With r²SCAN, we obtain for TiMoMnAl in F-43m, cubic a ΔHf of -0.18 eV per atom.
With r²SCAN, we obtain for MoMnC in Pna21 a ΔHf of -0.05 eV per atom.
Calculations on RbSmGaH7 in P2_1/c, monoclinic with r²SCAN yield a ΔHf of -0.38 eV per atom.
With r²SCAN, we obtain for W4Fe2Ge in Cmmm, orthorhombic a ΔHf of 0.11 eV per atom.
Calculations on Ca2AgTaO6 in P2_1/m, monoclinic with r²SCAN yield a ΔHf of -2.50 eV per atom.
Calculations on BaAu3GaS4 in C222_1, orthorhombic with r²SCAN yield a ΔHf of -0.83 eV per atom.
With r²SCAN+U, we obtain for Y12Cu11WO28 in P1 a ΔHf of -2.67 eV per atom.
With r²SCAN, we obtain for Mn2TaO6 in P4_2nm, tetragonal a ΔHf of -2.44 eV per atom.
With r²SCAN+rVV10, we obtain for KCuS in Pnma, orthorhombic a ΔHf of -0.83 eV per atom.
Calculations on SrZnO in Pbcm, orthorhombic with r²SCAN yield a ΔHf of -1.94 eV per atom.
Calculations on Cu2FeGaTe4 in P-4m2, tetragonal with r²SCAN+rVV10 yield a ΔHf of -0.18 eV per atom.
Calculations on scheelite-type SrMoO4 in I4_1/a, tetragonal with r²SCAN yield a ΔHf of -2.77 eV per atom. Experiment gives it a formation enthalpy of -370.3 kcal/mol (298 K).
With HSE, we obtain for Zn2V3O8 in P6_3mc, hexagonal a ΔHf of -2.24 eV per atom.
With r²SCAN+U, we obtain for CsFeO2 in Ima2, orthorhombic a ΔHf of -1.78 eV per atom.
With r²SCAN, we obtain for WMn2B4 in Immm, orthorhombic a ΔHf of -0.39 eV per atom.
Calculations on Sm2O3 in C2/m with r²SCAN yield a ΔHf of -3.72 eV per atom. Experiment gives it a formation enthalpy of -3.763 eV/atom (monoclinic, 298.15 K).
Calculations on Zr3CoZn in P4/mmm, tetragonal with r²SCAN yield a ΔHf of -0.23 eV per atom.
Calculations on ZnAl14P16 in I-42m with r²SCAN yield a ΔHf of -0.55 eV per atom.
Calculations on MnFeO3 in R3, rhombohedral with r²SCAN yield a ΔHf of -1.87 eV per atom.
With r²SCAN, we obtain for IrWO6 in R-3, rhombohedral a ΔHf of -1.40 eV per atom.
With r²SCAN, we obtain for Ta4Ge in C2 a ΔHf of -0.15 eV per atom.
With HSE, we obtain for MgZnSe2 in R3m, rhombohedral a ΔHf of -1.13 eV per atom.
With r²SCAN, we obtain for Mn3FeB16 in P2/m, monoclinic a ΔHf of -0.20 eV per atom.
Calculations on CsPbVSe4 in P213 (no spin) with r²SCAN+rVV10 yield a ΔHf of -0.91 eV per atom.